First-principles data

| Compound | Symmetry | Theory | Remark | Bulk/shear modulus ratio | Longitudinal acoustic velocity [km/s] | Transverse wave speed cT [km/s] | Mean sound speed [km/s] | Debye temperature (ΘD) [K] | κph,min [W m-1 K-1] |
|---|---|---|---|---|---|---|---|---|---|
| SnCuPt6 | P4/mmm | r2SCAN meta-GGA | metallic, and in good metals electrons carry most of the heat | 3.90 | 4.12 | 1.80 | 2.04 | 244 | 0.70 |
| Fe4ZrSc | F-43m | r2SCAN meta-GGA | metallic, and in good metals electrons carry most of the heat | 1.62 | 5.95 | 3.46 | 3.84 | 467 | 1.2 |